Computed values

formula & symmetry & system & method & result \\
\hline
RuRhPtAl3 & Amm2, #38 & - & r2SCAN meta-GGA & d_max from Rh to its first coordination shell 3.084 Å \\
Rh2Ni2Mg3In & Fmmm & +1.5% biaxial strain in the (100) plane & r2SCAN meta-GGA & d_max from Rh to its first coordination shell 2.695 Å; strain perpendicular to the (100) plane -1.399 % \\
MgY2Rh2 & Immm, #71 & under 3 GPa pressure & r2SCAN meta-GGA & d_max from Rh to its first coordination shell 3.183 Å; dilatation ΔV/V -2.886 % \\
Hf2NbRh6Zn3 & Immm & -1.5% uniaxial strain along [010] & r2SCAN meta-GGA & d_max from Rh to its first coordination shell 3.172 Å; mean transverse normal strain 0.630 % \\
Rh2Co3Ni & C2/m & +1% uniaxial strain along [001] & r2SCAN meta-GGA & d_max from Rh to its first coordination shell 2.685 Å; mean transverse normal strain -0.336 % \\